Computed values

DFT-r2SCAN run on Dy12Pb3SnB4 (Im-3m), (110) surface finished: surface energy = 1.28 J/m2
DFT-PBEsol run on Hf1 Nb3 Ti2(120) (Cmmm, #65) finished: surface energy = 2.19 J/m2
DFT-r2SCAN run on Al2 Ca1 O8 Si2(10-12) (P-3c1, #165) finished: surface energy = 0.98 J/m2
r2SCAN+rVV10 run on Ca1 Co2 Ge1 O6(2-1-13) (R-3, #148), no spin finished: surface energy = 1.64 J/m2